Calculated properties

An O atom (bonded to 2 In and 1 Zn at 1.86 to 2.10 Å) in amorphous InGaZnO4 cooled from the melt at 270 K/ps (pristine, quenched model 8) was studied in DFT (r2SCAN) (remark: such values missed their lab check; a learned potential made the glass), where its C_Q(¹⁷O) equals 3.88 MHz and its electric-field-gradient (EFG) asymmetry η equals 0.32.
Within B3LYP-D4/C-PCM, the second intermediate in the aqueous cleavage of the Si-N bond of Si(NHSiH3)2F-NHSiH3 (a cluster model of silicon nitride) by HO2⁻ (keeping its O-O bond) (3 further explicit waters, etchant at 1 mol/L, associative path; at this point: adduct) is found to have a Si-N bond distance (bond to the leaving group) of 1.885 Å, an interatomic distance between Si and O in the new bond of 1.768 Å and a ∠(new ligand–central atom–leaving group) of 87 degrees.
dissociative electron capture by gaseous LaCl2Br to give LaClBr + Cl⁻ was studied in r²SCAN-D4//ωB97X-D3(BJ) (remark: not checked against measurements), where its reaction threshold energy from thermochemistry at 0 K equals 1.71 eV.
a two-atom system of uncharged H and Ag in free space (lowest-energy state found, zero impact parameter, as a function of c.m. collision energy) was studied in scalar-relativistic LDA (remark: not checked against measurements), where its distance of closest approach at 1 eV equals 1.086 Å, its distance of closest approach at 3 eV equals 1.017 Å, its distance of closest approach at 10 eV equals 0.876 Å, its distance of closest approach at 30 eV equals 0.703 Å, its distance of closest approach at 100 eV equals 0.508 Å and its distance of closest approach at 300 eV equals 0.3462 Å.